Computed values

Task: estimate the DFT-PBEsol result for orthorhombic Rh2Si (Pnma).
Answer: local spin moment on Rh 0.00 Bohr magnetons

Q: What does SCAN give for full-Heusler Rh2MnSn?
A: The local spin moment on Rh is 0.52 Bohr magnetons and the local spin moment on Mn is 4.00 Bohr magnetons.

Task: estimate the B3LYP result for pyrite-type RhSe2 (Pa-3).
Answer: local spin moment on Rh 0.49 Bohr magnetons

Q: What does DFT-PBEsol give for tetragonal Heusler Rh2FeSn?
A: The local spin moment on Rh is 0.37 Bohr magnetons and the local spin moment on Fe is 3.08 Bohr magnetons.

Task: estimate the vdW-DF2 result for CsCl-type HoRh (remark: 4f moments left out).
Answer: local spin moment on Rh 0.00 Bohr magnetons

Task: estimate the SCAN result for L21 Rh2MnGe.
Answer: local spin moment on Rh 0.56 Bohr magnetons and local spin moment on Mn 3.84 Bohr magnetons

Q: What does r²SCANh give for B2 YRh (Pm-3m)?
A: The local spin moment on Rh is 0.26 Bohr magnetons.